Simulation summary

1. Ni3Ga4B3O15 (space group P1): DFT (r2SCAN) magnetic moment 0.12 μB/atom
2. ordered Ta0.5Nb0.5WSe4 (space group Pmm2, #25), -1.6% isotropic strain within the (010) plane: GFN1-xTB (tight binding) volume 17.9 Å³/atom
3. ordered Sn0.5Si0.5C (space group P3m1, #156): HSE06@PBE calculated smallest direct gap 3.295 eV
4. HfSnO4 (space group Cmmm), +1% uniaxial strain along [001]: vdW-DF (remark: without LO-TO splitting) highest zone-center phonon 716 cm-1